DFT results

Crystal & Symmetry & Case & Theory & Remark & Substitution energy [eV] \\
\hline
Cu2ZnSnSe4 (copper zinc tin selenide) & I-42m, No. 121 & Mn atom occupying a Cu lattice site (MnCu), site fraction 1/8 & r²SCAN & - & -0.56 \\
Bi3SbS3Te3 & Cm, No. 8 & P atom occupying a S lattice site (PS) (next to 3 Bi), site fraction 1/9 & PET-OMat-S (machine-learned potential) & doubtful: it includes the strain energy of another functional's geometry & 1.27 \\
ordered Mg0.2Zn0.8 & C2/m, No. 12 & Ga atom occupying a Zn lattice site (GaZn) (site 1 of 2), site fraction 1/24 & HSE & - & -0.13 \\
CaCuAs (calcium copper arsenide) & P63/mmc, No. 194 & Te atom occupying an As lattice site (TeAs), site fraction 1/8 & GGA-PBEsol & - & 0.67 \\
stannite Cu2HgSiTe4 & I-42m & S substituting for Te, 1 in 16 & WC & doubtful: it includes the strain energy of another functional's geometry & -0.63 \\
ordered Hg0.5Zn0.5SnSb2 & I-4, No. 82 & In atom occupying a Sn lattice site (InSn) (site 2 of 2), site fraction 1/8 & SG4 & - & 0.01 \\
V6CrGa intermetallic & Pm-3, No. 200 & Si atom occupying a Ga lattice site (Si_{Ga}), site fraction 1/4 & TM & doubtful: it includes the strain energy of another functional's geometry & -1.18 \\
MgHg2STe2 & Cm & Se substituting for Te (next to 3 Hg and 1 Mg), 1 in 12 & r²SCAN & - & -0.27 \\